formula & case & functional & remark & result \\
\hline
a Ga dangling bond (backed by three N) with added NH2 near the interface of SiO2 on the polar faces of GaN & 0.7 Å into the GaN from interface 1, the Ga face, (0001), of GaN against SiO2 & r2SCAN & one site in one model; one charge is only metastable; a lower structure may be missing; the passivant also bonds to other atoms; its depth differs with its charge; the same calculation in HSE06 missed its lab check & thermodynamic charge transition level ε(+1/0) referenced to the GaN valence band maximum -0.10 eV \\
N_O defect near the Al$_2$O$_3$-on-GaN(0001) interface & 1.8 Å deep in a-Al$_2$O$_3$ on N-face GaN (000$\bar{1}$), interface 2, 3 Al neighbours & HSE06 & one site in one model; a metastable level; this method missed its lab check & thermodynamic charge transition level ε(+1/0) referenced to the GaN valence band maximum 0.54 eV; trap level (+1/0) below E$_C$ of GaN 2.67 eV; trap energy E$_T$ − E$_V$ for the +1/0 transition, with respect to the a-Al$_2$O$_3$ valence band 1.80 eV; (+1/0) charge transition level below the CBM of amorphous Al$_2$O$_3$ 3.64 eV \\
Ge-on-Ga substitution near the Si$_3$N$_4$/polar GaN interfaces & depth 3.2 Å in the GaN, Ga-polar (0001) face against Si$_3$N$_4$, interface 1 & HISS & one site in one model; one charge is only metastable; the same calculation in HSE06 missed its lab check & thermodynamic charge transition level ε(+1/0) referenced to the GaN valence band maximum 4.17 eV \\
an N dangling bond (backed by three Ga) with Se in place of the N near the interface of Al2SiO5 on GaN(0001) & 1.2 Å into the GaN from interface 2, the N face, (000-1), of GaN against Al2SiO5 & TASK & one site in one model; a metastable level in HSE06; includes a wider rearrangement of the stack; the carrier is trapped on other atoms nearby; the same calculation in HSE06 missed its lab check & thermodynamic charge transition level ε(+1/0) referenced to the GaN valence band maximum 0.22 eV \\